DFT results

Within r2SCAN meta-GGA, an O atom (bonded to 3 Ga; 2.84 Å from the defect) at an O vacancy (charge 0; the missing O was bonded to 2 Ga and 1 Zn; nearest metals Zn at 1.6 Å, Ga at 1.6 Å, Ga at 1.6 Å, Ga at 3.1 Å and Ga at 3.3 Å) in non-crystalline In–Ga–Zn oxide with [In]:[Ga]:[Zn] = 1:2:1 (remark: such values missed their lab check; a learned potential made the glass) is found to have a quadrupole coupling C_Q of ¹⁷O of -3.65 MHz and a field-gradient asymmetry η of 0.89.

Within HSE06 on r2SCAN geometries, an O atom (bonded to 2 In and 2 Zn; 2.78 Å from the defect) at interstitial H (charge -1; as H on metal; nearest metals In at 2.1 Å, In at 2.1 Å, Zn at 2.7 Å, Ga at 2.7 Å and In at 2.7 Å) in InGaZnO4 with an amorphous structure (remark: such values missed their lab check; a learned potential made the glass; usually not the lowest form at this charge; the sign means little, as η is near 1) is found to have a quadrupole coupling C_Q of ¹⁷O of 1.55 MHz.